compound & symmetry & system & theory & mean outward shift of the defect site's first shell of neighbours [Å] & largest shift of a host atom [Å] \\
\hline
Hf$_{2}$TaGe$_{2}$ & P4/mbm, tetragonal & neutral vacancy on the Ta sublattice, 30-atom cell & r2SCAN & -0.024 & 0.131 \\
Sr7Au3 & P63mc & neutral Sr vacancy (site 2 of 3), 40-atom cell & r2SCAN & 0.325 & 0.380 \\
Cs$_{2}$RbInI$_{4}$ & P2/m, monoclinic & neutral vacancy on the In sublattice, 32-atom cell & r2SCAN & 0.247 & 0.377 \\
ZrSn$_{2}$O$_{6}$ & P$\bar{3}$1m, trigonal & neutral vacancy on the O sublattice, 27-atom cell & r2SCAN & -0.053 & 0.159 \\
Ta$_{2}$CrC$_{3}$ & P$\bar{3}$m1, trigonal & neutral Cr antisite on the Ta site (site 1 of 3), 48-atom cell & r2SCAN & -0.026 & 0.048 \\
ScZr$_{4}$Ni$_{5}$Sn$_{5}$ & R3m, rhombohedral & neutral vacancy on the Sn sublattice (site 3 of 5), 45-atom cell & r2SCAN & 0.054 & 0.055 \\
TaCu$_{2}$Al & P4/mmm, tetragonal & neutral Al antisite on the Cu site, 32-atom cell & r2SCAN & 0.019 & 0.088 \\
Hf$_{3}$TiVN$_{5}$ & R3m, rhombohedral & neutral vacancy on the vanadium sublattice, 40-atom cell & r2SCAN & 0.061 & 0.101 \\
uranium oxytelluride & P4/nmm, tetragonal & neutral vacancy on the U sublattice, 24-atom cell & PBEsol & 0.221 & 0.221 \\
ordered In$_{0.875}$Ga$_{0.125}$P$_{0.625}$As$_{0.375}$ & P3m1, trigonal & neutral vacancy on the P sublattice (site 2 of 5), 48-atom cell & r2SCAN & -0.274 & 0.387 \\
CuInHf$_{2}$O$_{6}$ & R3, rhombohedral & neutral In antisite on the Hf site (site 1 of 2), 40-atom cell & r2SCAN+D3(BJ) & 0.081 & 0.167 \\
LaAu5Ga2Sn & P4/mmm & neutral Sn vacancy, 36-atom cell & r2SCAN & -0.114 & 0.162 \\